Calculated properties

VCo₇ in No. 225
functional: r²SCAN
magnetic moment per atom: 1.2 Bohr magnetons per atom

Ti2GaAl in P4/mmm
functional: r²SCAN
magnetic moment per atom: 0.0 Bohr magnetons per atom

MgCdTeSe in R3m
functional: r2SCAN+rVV10
magnetic moment per atom: 0.0 Bohr magnetons per atom

YHf4N5 in I4/m
functional: r²SCAN
magnetic moment per atom: 0.0 Bohr magnetons per atom

BiSc₃(BO₃)₄ in No. 146
functional: r²SCAN
magnetic moment per atom: 0.0 Bohr magnetons per atom

ZnSb₄O₉ in No. 13
functional: HSE
magnetic moment per atom: 0.0 Bohr magnetons per atom

Ti₃Co₄Ga in No. 166
functional: r²SCAN
magnetic moment per atom: 0.4 Bohr magnetons per atom

BaCaBi in No. 129
functional: r2SCAN+rVV10
remark: the magnetic order is undecided
magnetic moment per atom: 0.3 Bohr magnetons per atom

Na₃Sr₂SbO₆ in No. 70
functional: PBE0
magnetic moment per atom: 0.0 Bohr magnetons per atom

YBi(AsO₄)₂ in No. 119
functional: r²SCAN
magnetic moment per atom: 0.0 Bohr magnetons per atom

Mg₃Ga₂Se₆ in No. 5
functional: HSE
magnetic moment per atom: 0.0 Bohr magnetons per atom

8H hexagonal perovskite Ba₂CrTaO₆
functional: r²SCAN
magnetic moment per atom: 0.0 Bohr magnetons per atom

Na₂ZnGeO₄ in No. 7
functional: r2SCANh
magnetic moment per atom: 0.0 Bohr magnetons per atom

Sc₃S₄ in No. 160
functional: vdW-DF-cx
magnetic moment per atom: 0.0 Bohr magnetons per atom

Y₃Rh₄Hg in No. 166
functional: r²SCAN
magnetic moment per atom: 0.0 Bohr magnetons per atom

Pd5Pt5Cu2 in C2/m
functional: r²SCAN
magnetic moment per atom: 0.0 Bohr magnetons per atom

BaGeTeO6 in P312
functional: r2SCAN+rVV10
magnetic moment per atom: 0.0 Bohr magnetons per atom

In2BiTe in R-3m
functional: r2SCAN+rVV10
magnetic moment per atom: 0.0 Bohr magnetons per atom

Pb₃SnTe₄ in No. 160
functional: r2SCAN+rVV10
magnetic moment per atom: 0.0 Bohr magnetons per atom

Fe₂Co₂Al₇ in No. 12
functional: r²SCAN
magnetic moment per atom: 0.5 Bohr magnetons per atom

Ba2SrUO6 in P21/c
functional: r2SCANh
magnetic moment per atom: 0.0 Bohr magnetons per atom

VFeAs₂ in No. 26
functional: r²SCAN
magnetic moment per atom: 0.0 Bohr magnetons per atom

LaNi4Rh in Cmmm
functional: r²SCAN
magnetic moment per atom: 0.4 Bohr magnetons per atom

Cu2NiTeO6 in I212121
functional: r2SCAN+U
magnetic moment per atom: 0.1 Bohr magnetons per atom